* gaseous W(CF3)F5⁺, doublet, rearranged, cation of: pentafluoro(trifluoromethyl)tungsten: ωB97X-D3(BJ) W-C distance 3.371 Å, shortest W-F distance 1.799 Å
* gaseous W(CO)(NH3), name: ammine(carbonyl)tungsten: ωB97X-D3(BJ) W-C distance 2.024 Å, W-N distance 2.222 Å, C-W-N angle 180 degrees
* transition state of the gas-phase protolysis WH2Cp2 + CH3OH → WH2(CH3O)Cp + CpH, reaction path with 2S+1 = 1: ωB97X-D3(BJ) W-C distance (breaking bond) 2.14 Å, W-C Mayer bond order (breaking bond) 2.17, H-O distance (breaking bond) 1.24 Å, H-O Mayer bond order (breaking bond) 0.39, W-O distance (forming bond) 2.10 Å, W-O Mayer bond order (forming bond) 0.58
* gaseous W(iBu)Cl5: PBE0-D3(BJ) W-C distance (centre to ligand) 2.177 Å, shortest W-Cl distance (centre to ligand) 2.267 Å, longest W-Cl distance (centre to ligand) 2.374 Å, intrinsic atomic orbital charge on the central W 1.30 e, Bader charge on the central W 2.40 e
* gaseous WMe4, name: tetramethyltungsten: ωB97X-D3(BJ) W-C distance (center to ligand) 2.102 Å, smallest C-W-C angle 109 degrees, largest C-W-C angle 110 degrees
* gaseous W(vinyl)F5⁻, doublet, anion of: pentafluoro(vinyl)tungsten: ωB97X-D3(BJ) W-C distance (center to ligand) 2.137 Å, shortest W-F distance (center to ligand) 1.865 Å, longest W-F distance (center to ligand) 1.961 Å, smallest C-W-F angle 85 degrees, largest C-W-F angle 173 degrees, smallest F-W-F angle 88 degrees
* gaseous W(CO)2(PH3), name: dicarbonyl(phosphine)tungsten: ωB97X-D3(BJ) W-C distance (center to ligand) 1.896 Å, W-P distance 2.292 Å, C-W-C angle 86 degrees, C-W-P angle 86 degrees
* gaseous W(CO)3: PBE0-D3(BJ) W-C distance (centre to ligand) 1.894 Å, intrinsic atomic orbital charge on the central W 0.24 e, Bader charge on the central W 1.20 e